Computed values

PBEsol run on Pt2CoW [P4/mmm] (remark: not the ground state) finished: crystal density = 18.92 g/cm³, ⟨dNN⟩ = 2.673 Å, lattice parameter a = 3.780 Å, lattice parameter c = 3.888 Å, avg. NN distance at the W site (12 neighbors) = 2.698 Å
r²SCAN run on Ga2GeO5 [C2/c] finished: crystal density = 5.418 g/cm³, ⟨dNN⟩ = 1.784 Å, lattice parameter a = 12.99 Å, unit-cell parameter b = 6.566 Å, lattice parameter c = 9.631 Å, interaxial angle β in the conventional cell = 119.4 °; vs observed: Ga2GeO5 (Pnnm): density 4.98 g/cm³